| Compound | Symmetry | Case | experiment | Method | Remark | Result |
|---|---|---|---|---|---|---|
| Bi₂Sb₂TeSe₅ | P2/m | - | - | r2SCAN+rVV10 | - | formation energy per atom -0.31 eV atom⁻¹ |
| Mn2CoAs3 | R-3m | (01-12) surface | - | DFT (r2SCAN) | - | vacuum work function 4.75 eV |
| RbCuSc2Zr2F16 | P-1 | (001) surface | - | DFT (r2SCAN) | perhaps lowered by a distortion | surface energy γ 0.75 J/m^2 |
| BaSiP₂ | I-42d | - | - | DFT (r2SCAN) | - | energy relative to competing phases 40 meV/atom |
| Hf₂Ta₂Cu₂Ge₂Si₄SeS | P4/nmm | - | - | DFT (r2SCAN) | - | formation energy per atom -0.65 eV atom⁻¹ |
| W₇Te₁₂S₁₄ | P3 | - | - | hybrid DFT (HSE06) | - | calculated energy gap 1.08 eV |
| NaSi3As3 | P63/m | - | - | hybrid DFT (HSE06) | - | calculated energy gap 1.56 eV |
| BaPaN₂ | P4/nmm | - | - | r2SCAN+rVV10 | - | formation energy per atom -1.38 eV atom⁻¹ |
| Sr₂Ru₂O₇ | Cmc2₁ | - | - | a learned potential, on slabs that it relaxed and DFT didn't | - | mean surface energy γ of the equilibrium morphology (slabs relaxed by ML force field, not by DFT) 0.72 J/m^2; area fraction of the dominant facet family in the Wulff shape (MLIP-relaxed slabs, no DFT relaxation) 52 %; Wulff shape flatness (MLIP-relaxed slabs, no DFT relaxation) 2.2; elongation of the equilibrium crystal shape from slabs relaxed with a machine-learned potential rather than DFT 1.05; ECS sphericity from MLFF-relaxed slabs without DFT relaxation 0.81 |
| NbP | P63/mmc | (20-21) surface | - | DFT (r2SCAN) | - | surface energy γ 1.94 J/m^2 |
| Mg6ScZr5N12 | P2/m | - | - | DFT (r2SCAN) | - | volume per atom 11.4 Å3/atom |
| LuAgS₂(0001) slab | R-3m | - | - | DFT (r2SCAN) | may be polar | surface energy γ 1.10 J/m^2 |
| SmSn₂O₃Cl | P4/nmm | - | - | hybrid DFT (HSE06) | 4f levels left out | calculated energy gap 1.59 eV |
| SrTi₂Ta₄N₁₀ | Cm | - | - | DFT (r2SCAN) | - | calculated density 8.20 g/cm3; energy relative to competing phases 51 meV/atom; E_coh per atom 6.68 eV atom⁻¹ |
| Ca2Pt2O7 | Fd-3m | (110) surface | - | DFT (r2SCAN) | - | surface energy γ 1.58 J/m^2 |
| CaMn(BO3)2 | R-3 | - | - | hybrid DFT (HSE06) | - | calculated min. direct gap 3.92 eV |
| K₃IrSn₁₂ | Fm-3 | - | - | r2SCAN+rVV10, with faces that a learned potential relaxed and DFT didn't | - | energy of formation of a 5 nm nanocrystal based on surface slabs optimised with an ML potential instead of DFT -0.030 eV atom⁻¹ |
| alpha-Y₂TiO₅ | - | - | - | hybrid DFT (HSE06) | - | calculated energy gap 5.19 eV |
| Th2GeAs | R-3m | - | - | DFT (r2SCAN) | - | formation energy per atom -1.28 eV atom⁻¹ |
| Ti₆TaPd₉ | P2/m | spin-unpolarized | - | DFT (r2SCAN) | - | calculated density 9.49 g/cm3; E_coh per atom 5.12 eV atom⁻¹; electronic density of states at the Fermi level N(EF) 0.637 per eV per atom |
| YFe₃Si₂(11-20) slab | P6/mmm | - | - | DFT (r2SCAN) | - | vacuum work function 3.83 eV |
| Na2Ga(SO4)F3 | Pbcn | - | - | DFT (r2SCAN) | - | formation energy per atom -2.33 eV atom⁻¹ |
| La₇Cu₆RhO₂₁ | P-1 | - | - | DFT (r2SCAN) | - | formation energy per atom -2.28 eV atom⁻¹ |
| WO3 | Pnma | (010) surface | WO3 (P21/c): electron affinity = 6.4 eV | band alignment in G0W0 (on r2SCAN's bands) | - | ionization energy (G0W0) 9.85 eV; electron affinity χ of the lowest-energy surface from G_0W_0 7.05 eV |